## combined attack of HF(aq) and H3O⁺(aq) that cleaves the Si–N bond in silicon nitride modeled as the cluster Si(NHSiH3)F2-NHSiH3, 3 more waters included explicitly, 1 mol dm⁻³ etchant with its components already associated, proceeds associatively
ωB97M-V/SMD//B3LYP-D4 results
remark: this method missed its lab check
G_rel of the reactant complex (RC) at 25 °C, with the infinitely separated reactants set to zero: 31.6 kJ/mol
Gibbs free energy at 25 °C of adduct intermediate Int1 referenced to the infinitely separated reactants: 33.4 kJ/mol
Gibbs free energy of the second intermediate (adduct) relative to the separated reactants at 25 °C: -13.0 kJ/mol
relative Gibbs energy of the third transition state (hydrogen transfer, 25 °C, separated reactants = 0): 9.7 kJ/mol
ΔG(separated reactants → adduct IM3) at 25 °C: -10.5 kJ/mol
free energy of the adduct INT4 relative to the isolated reactants at 25 °C: -75.1 kJ/mol

## vanadium (Im-3m), slip by 1/2[11-1] on (112)
r²SCAN results
magnitude of the slip displacement vector: 2.583 angstrom

## hydrogenated amorphous silicon carbonitride (SiCN:H) with 39% H (modelled as Si36N22C28H54), reaction Si-C + CH3OH → Si-OCH3 + H-C of one molecule with one Si-C bond, at one 1.92 Å bond picked for a low transition state, with the attacked Si bonded to 2 N and 2 C, and the leaving C to 1 H and 3 Si at angles of 93°, 102° and 146° to the bond
r2SCAN+rVV10 results
remark: not checked against measurements; the glass is a bond-switching model
encounter complex energy relative to the infinitely separated molecule and glass: -0.59 eV

## low-density a-InGaZnO4 model with ρ = 5.24 g·cm⁻³, O atom (bonded to 3 Ga and 1 Zn at 1.84 to 2.27 Å), quenched sample no. 6, free of defects
r2SCAN with semicore states results
remark: such values missed their lab check; a learned potential made the glass
C_Q(¹⁷O): -2.53 MHz

## Sn(NMe2)4 adsorbed on Si0.5Ge0.5(100), with OH on each dimer's Si and H on its Ge, on alternate sides of the row, adsorbed without dissociation, 0.82/nm²
r2SCAN+rVV10 results
remark: one random arrangement of the alloy; at best metastable, as a reacted form is lower in r2SCAN+rVV10
surface deformation energy: 0.23 eV
molecular deformation energy on adsorption: 0.29 eV
interaction energy between the distorted adsorbate and distorted surface: -1.70 eV
dispersion component of the adsorption energy from the nonlocal correlation functional: -0.62 eV

## amorphous mixed oxide of indium, gallium and zinc in the atomic proportions 3:1:1, Zn atom (bonded to 5 O; 3.51 Å from the defect) at interstitial H (charge -1; as H on metal; nearest metals In at 1.8 Å, Zn at 1.9 Å, Ga at 2.7 Å, In at 2.9 Å and In at 3.3 Å)
HSE06 on r2SCAN geometries results
remark: such values missed their lab check; a learned potential made the glass; usually not the lowest form at this charge
⁶⁷Zn NQCC (C_Q): 20.2 MHz

## HfCl3 adsorbed on Hf/N-terminated HfN(100)
RPBE//rev-vdW-DF2 results
remark: the same calculation in rev-vdW-DF2 missed its lab check
E_ads (negative if bound): -2.55 eV
formation energy w.r.t. Hf(s) + HCl(g) + H2(g): -5.31 eV

## tantalum nitride (P-6m2), free-standing 0.76 nm thick (10-10) film, asymmetric slab of 6 atomic layers, Ta-terminated top surface
RPBE on rescaled r2SCAN geometries results
remark: this method missed its lab check on elements' work functions
mean work function φ (upper and lower surfaces): 5.12 eV

## amorphous In-Ga-Zn oxide (In:Ga:Zn = 1:3:6), O atom (bonded to 1 In, 1 Ga and 2 Zn; 2.99 Å from the defect) at an O vacancy holding two H (charge +2; as one H on metal and a hydroxyl; the missing O was bonded to 1 In, 1 Ga and 2 Zn; nearest metals Ga at 1.9 Å, Zn at 2.0 Å, Zn at 2.2 Å, In at 3.1 Å and Ga at 3.5 Å)
HSE06 on r2SCAN geometries results
remark: such values missed their lab check; a learned potential made the glass
C_Q(¹⁷O): -2.28 MHz

## SiO2 on (110)-oriented Si, Si atom (bonded to 5 O at 1.65 to 1.83 Å; 1.8 Å from the defect's centre; 4.7 Å into the amorphous SiO2 from the interface) at an O dangling bond (backed by one Si) (charge -1; 5.8 Å into the amorphous SiO2 from the interface) in a stack
r2SCAN ΔSCF on HSE06 geometries results
remark: atoms' shifts narrowly missed their lab check; one small model of the interface; atoms move off their sites; the frozen core made Si's shifts 12% too large in test molecules; includes this model's interface dipole
Si 2p BE shift (zero at the mean line inside defect-free Si): 3.00 eV

## gaseous MoCp2Br, name: bromobis(cyclopentadienyl)molybdenum
ωB97M-V//ωB97X-D3(BJ) results
contribution of molybdenum 4d atomic orbitals to the molecular orbital holding the excess electron in the relaxed anion: 80 %
contribution of carbon 2p atomic orbitals to the molecular orbital holding the excess electron in the relaxed anion: 14 %
√⟨r²⟩ of the excess-electron orbital at the anion's equilibrium structure: 1.6 angstrom

## O-precovered Ru(0001) (0.25 ML, hcp sites, 2×2), F atom (in F3S, which has no bond to the surface; bonded to S; one of 3 alike) of reacted SF6 (split into F3S (with no bond to the surface) and 3 × F (on Ru)), θ = 0.99 nm⁻²
r2SCAN ΔSCF on r2SCAN+rVV10 geometries results
remark: not checked against measurements; other products may be lower
initial-state component of the F 1s binding energy shift with respect to F bound to S in gaseous SF6, vacuum-referenced by adding the adsorbate-free surface's work function: 0.18 eV

## otherwise H-covered 4H-SiC(11-20), reaction SiHCl(g) → SiHCl* (addition to dangling bonds; one Si atom bonds to the bare site) at a bare Si atom, neighbouring C capped by H, 1.07 nm² simulation cell
ωB97M-V//r2SCAN+rVV10 results
remark: not checked against measurements
reaction energy relative to the separated reactants: -2.18 eV

## gaseous Ga(CH2tBu)Cl2, name: dichloro(neopentyl)gallium
binary-encounter-Bethe (BEB) theory on Hartree-Fock orbitals with an ωB97M-V threshold results
remark: not checked against measurements
maximum total electron ionization cross section σ_max: 21.3 Å²
electron impact energy at maximum σ_ion: 75 eV

## pair of neutral Rb and Rh atoms in vacuum, state: lowest found, energy reference: free atoms
scalar-relativistic PBE0 results
remark: not checked against measurements
pair interaction energy at an interatomic distance of 0.3 Å: 10075.1 eV
pair interaction energy at an interatomic distance of 0.35 Å: 6799.9 eV
pair interaction energy at an interatomic distance of 0.4 Å: 4832.3 eV
pair interaction energy at an interatomic distance of 0.45 Å: 3412.7 eV
pair interaction energy at an interatomic distance of 0.5 Å: 2441.8 eV
pair interaction energy at an interatomic distance of 0.6 Å: 1358.6 eV

## fluorite-type AuGa2, grain-boundary-free, perfectly rough surfaces (p = 0), orientationally averaged
RPBE + a Boltzmann size-effect model results
remark: not checked against measurements; its bulk resistivity comes from a calculation that missed its lab check
295 K resistivity of a 5 nm-thick film: 21.9 μΩ·cm
295 K resistivity of a 10 nm-thick film: 16.9 μΩ·cm
295 K resistivity of a 20 nm-thick film: 14.2 μΩ·cm
295 K resistivity of a 50 nm-thick film: 12.7 μΩ·cm